Pb-site Re in plumbous oxide (P4/nmm) (1/16 substitution) was studied in rVV10 (remark: doubtful), where its net magnetic moment of the simulation cell (spin only) equals 2.852 Bohr magnetons and its maximum spin magnetic moment on a single atom equals 1.065 Bohr magnetons. Within DFT-PBEsol, In-site Nb in CuAl2-type AgIn$_{2}$ (1/16 substitution) is found to have a substitution energy of 1.7 eV. The (010) surface of TaNbMo2 (Cmm2) (6.9 Å film) was studied in HSE12, where its theoretical band-gap energy equals 0.0 eV. BaMgCu (P4/nmm) was studied in DFT-PBEsol, where its theoretical band-gap energy equals 0.0 eV. A (100) film of TiCo2Al2 (about 11 Å thick, with Ru for the outermost Al) was studied in DFT-PBEsol, where its workfunction equals 4.5 eV. NiZn$_{6}$ (Cmcm) was studied in DFT (LDA), where its average DOS within approximately ±0.4 eV of the Fermi level equals 0.271 states/eV per atom. A (001)-oriented surface of BaPt$_{4}$In$_{6}$ (I$\bar{4}$2m) (5.0-Å-thick slab) was studied in r2SCAN+SOC, where its average DOS within approximately ±0.2 eV of the Fermi level equals 0.585 states/eV per atom. Within r2SCAN+SOC, the (100) surface of RhPt2B (Pmmn) (5.6 Å film) is found to have a theoretical band-gap energy of 0.0 eV. A (001)-oriented surface of strontium tellurate (P2/c) (10.6-Å-thick slab) was studied in BEEF-vdW, where its ionization potential equals 6.5 eV. Within r2SCAN+SOC, a (100)-oriented surface of HfPt$_{7}$ (I4/mmm) (3.9-Å-thick slab) is found to have an average DOS within approximately ±0.2 eV of the Fermi level of 1.065 states/eV per atom. Ba2SrWO6 (C2/m) was studied in DFT-HSE06, where its volume per atom equals 16 A^3/atom. Within HSEsol, Sr$_{2}$Ga$_{3}$ (Fdd2) is found to have an average DOS within approximately ±0.4 eV of the Fermi level of 0.414 states/eV per atom. Within OFR2, Pt-site Ga in PtCu$_{3}$ (P6$_{3}$/mmc) (dopant: Ga, 25%) is found to have an average DOS within approximately ±0.4 eV of the Fermi level of 0.354 states/eV per atom. A (110) film of CaYIr (about 7 Å thick) was studied in SCAN+rVV10 (remark: doubtful: the gap is so narrow that the bands may be crossed or inverted), where its theoretical smallest direct gap equals 0.115 eV. Within DFT-HSE06, a (010)-oriented surface of Nb$_{2}$CoSi$_{2}$ (C2/m) (3.7-Å-thick slab) is found to have a workfunction of 4.5 eV. Y-site Sc in perovskite YTiO$_{3}$ (1/8 substitution) was studied in LDA+U, where its net magnetic moment of the simulation cell (spin only) equals 8 Bohr magnetons and its maximum spin magnetic moment on a single atom equals 0.860 Bohr magnetons. A 2D sheet of 4H-cadmium dibromide (2 monolayers) was studied in PET-MAD-S 1.6+D3(BJ) (machine-learned potential), where its cleaving energy equals 0.2 J m-2. Within vdW-DF-C09, β1-Cu3Al (Fm-3m) is found to have an average DOS within approximately ±0.4 eV of the Fermi level of 0.263 states/eV per atom. Within DFT-HSE06, P substituting for S (site 5 of 6) in Zn7S6Te (P1) (1 in 12) is found to have a theoretical HOMO-LUMO gap of 0.000 eV. Within r2SCAN+rVV10, 2H-NbS2 (P63/mmc) (remark: doubtful: a missing or small moment may come from starting with too little spin, or none) is found to have an average DOS within approximately ±0.4 eV of the Fermi level of 0.693 states/eV per atom. Within DFT-r2SCAN, CaPdZn11 (P-1) is found to have an average DOS within approximately ±0.4 eV of the Fermi level of 0.311 states/eV per atom. Within DFT (LDA), a neutral Si monovacancy in CaF2-type nickel disilicide (24-atom host supercell) is found to have an average DOS within approximately ±0.4 eV of the Fermi level of 0.277 states/eV per atom. A neutral Nb monovacancy (site 2 of 5) in Nb$_{14}$WZn (P4/mmm) (32-atom host supercell) was studied in DFT-PBEsol, where its average DOS within approximately ±0.4 eV of the Fermi level equals 1.043 states/eV per atom. A (110)-oriented surface of Zr$_{2}$MoAu (P4/mmm) (9.6-Å-thick slab) was studied in DFT-HSE06, where its workfunction equals 4.1 eV.